Simulation summary

r2SCANh predicts that Al₇BiAg₁₆B₈Se₃₂ (P1) has a computed band gap in the presence of spin-orbit coupling of 1.42 eV, a crystal density of 5.57 g/cm^3 and a decomposition energy (negative if stable) of 56 meV atom⁻¹.
r²SCAN predicts that Pd$_{5}$ZnI (palladium zinc iodide) (P4/mmm) has a net magnetization of 0.00 μB per atom.
HSE predicts that LiBaAl$_{3}$N$_{4}$ (lithium barium aluminum nitride) (P$\bar{1}$) has a computed minimum vertical gap between the valence and conduction bands of 3.78 eV, a computed band gap in the presence of spin-orbit coupling of 3.69 eV, a crystal density of 4.33 g/cm^3 and a decomposition energy (negative if stable) of 21 meV atom⁻¹.
DD-RSH-CAM predicts that MgBe3O4 (I-42m) has an offset of the lowest direct gap above the band gap calculated with DD-RSH-CAM of 0.00 eV.